Simulation summary

When a Ni2YGe2(100) slab (I4/mmm, tetragonal) (6.1 Å thick film) is calculated with LDA (remark: doubtful: it includes the strain energy of another functional's geometry), the surface energy γ is 1.98 J m-2.

We ran PBE on iodine replacing tellurium (I(Te)) in a sheet of indium monotelluride (with 12.5% iodine) (remark: doubtful) and found that its vacuum work function is 3.93 eV.

When tin replacing vanadium (Sn(V)) in VTiHf2N4 (P2/m, monoclinic) (1 in every 4 substituted) is calculated with PBE, the substitution energy is 5.25 eV.

We ran r²SCAN+rVV10 on Hf3S2Se2Te2 (C2, monoclinic) (remark: doubtful: it includes the strain energy of another functional's geometry) and found that its ΔE_f is -1.46 eV atom⁻¹.